First-principles data

crystal & method & remark & result \\
\hline
R-3c Al2O3(11-23) on Pna21 CdP2(100) & r2SCAN+rVV10 & - & work of separation 0.744 J/m²; shortest distance across 2.23 Å; interface dipole 0.127 eV \\
D03 Fe$_3$Si(111) deposited on rhombohedral NaYS$_2$(0001), coincidence cell 2 & r2SCAN+rVV10 & - & shortest distance across 2.45 Å; interface dipole 2.89 eV \\
orthorhombic Ni$_3$B(010) deposited on TaN(10$\bar{1}$0) [P$\bar{6}$2m] & r2SCAN+rVV10 & - & shortest distance across 1.86 Å \\
ferroelectric orthorhombic ZrO$_2$(100)/orthorhombic Ag$_2$BaSnS$_4$(001) & r2SCAN+rVV10 with HSE06 band edges & - & valence offset (film less substrate) -2.60 eV; conduction offset (film less substrate) 1.58 eV \\
PbFCl-type CaHBr(001) deposited on hexagonal ZnO(11$\bar{2}$0) & r2SCAN+rVV10 & - & work of separation 0.602 J/m²; shortest distance across 2.61 Å; interface dipole -0.265 eV \\
trigonal HfTe$_2$(0001) deposited on cubic BaMoO$_3$(100) & r2SCAN+rVV10 & - & work of separation 0.948 J/m²; shortest distance across 3.30 Å; contact potential 3.24 eV \\
cubic ZrRh$_3$(100) deposited on fcc Cu(100), coincidence cell 2 & r2SCAN+rVV10 & - & work of separation 3.51 J/m²; shortest distance across 2.39 Å; contact potential 0.337 eV \\
cubic Ar(111)/tetragonal CdAs$_2$(100) & r2SCAN+rVV10 with HSE06 band edges & - & valence offset (film less substrate) -6.59 eV; conduction offset (film less substrate) 2.91 eV \\
cubic CoAl(110) deposited on tetragonal AlGaAs$_2$(100) [zincblende (110)] & r2SCAN+rVV10 & - & shortest distance across 2.28 Å; interface dipole 0.655 eV \\
Pnma CaSnO3(100) on I-42d CuGaSe2(110) & r2SCAN+rVV10 with HSE06 band edges & - & valence offset (film less substrate) -3.18 eV; conduction offset (film less substrate) -0.340 eV \\
Ag$_{0.5}$K$_{0.5}$NbO$_3$/SrTi$_{0.75}$Sn$_{0.25}$O$_3$ heterojunction, coherently strained to (001)-oriented KTa$_{0.5}$Sb$_{0.5}$O$_3$ & a dielectric-dependent hybrid with spin–orbit coupling & - & hole barrier from the first layer into the second 0.383 eV; computed first layer's gap 2.71 eV; computed second layer's gap 3.74 eV \\
hexagonal GaN(11$\bar{2}$0)/α-BiTaO$_4$(010) & r2SCAN+rVV10 with HSE06 band edges & - & valence offset (film less substrate) 1.50 eV; conduction offset (film less substrate) 0.484 eV \\
vertical ZrSeS/PdSe$_2$ heterostructure of monolayers & r2SCAN+rVV10 with HSE06 band edges & this method failed a lab check: barrier for holes & hole barrier from the lower sheet into the upper 0.204 eV \\
rhombohedral RbTbSe$_2$(10$\bar{1}$1)/trigonal CaZn$_2$As$_2$(10$\bar{1}$1), coincidence cell 2 & r2SCAN+rVV10 with HSE06 band edges & 4f levels left out & valence offset (film less substrate) -1.36 eV; conduction offset (film less substrate) -0.0344 eV \\
orthorhombic CrB(021) deposited on fcc Cu(111), coincidence cell 4 & r2SCAN+rVV10 & - & work of separation 4.01 J/m²; shortest distance across 1.95 Å; contact potential 0.516 eV \\
fcc Pt(100) deposited on α-B$_6$O(10$\bar{1}$1), coincidence cell 2 & r2SCAN+rVV10 & - & shortest distance across 2.07 Å; interface dipole -0.253 eV \\
CdHf on amorphous HfO2 & r2SCAN with HSE06 band edges & a learned potential made the glass; doubtful & hole barrier 4.32 eV \\
monoclinic TaSe$_3$(001) deposited on rhombohedral KLaTe$_2$(10$\bar{1}$4) & r2SCAN+rVV10 & this method failed a lab check: work of separation & work of separation 0.389 J/m² \\
vertical BiOCl/HfS$_3$ heterostructure of monolayers & HSE06 with r2SCAN's spin-orbit shift & - & computed lower sheet's gap 1.94 eV; computed upper sheet's gap 3.51 eV \\
P63/m Si3N4(11-20) on P42/mnm MgF2(110) & r2SCAN+rVV10 with HSE06 band edges & - & valence offset (film less substrate) 2.14 eV; conduction offset (film less substrate) -1.70 eV \\
Pm-3m RuAl(100) on Ia-3 Y2O3(110), fit 2 & r2SCAN+rVV10 with HSE06 band edges & this method failed a lab check: a barrier's change between two metals on one substrate & electron barrier 2.07 eV; hole barrier 3.61 eV \\
Pd(111) on ZnAl2O4(001) (spinel structure) & r2SCAN+rVV10 & - & spacing 2.35 Å \\
cubic ZnS(110)/cubic AlP(110) & r2SCAN+rVV10 with HSE06 band edges & - & valence offset (film less substrate) -0.637 eV; conduction offset (film less substrate) 0.502 eV \\
film of cubic ScS(100) on orthorhombic BaGeO$_3$(001) & r2SCAN+rVV10 with HSE06 band edges & this method failed a lab check: a barrier's change between two metals on one substrate & electron barrier 0.225 eV; hole barrier 5.28 eV \\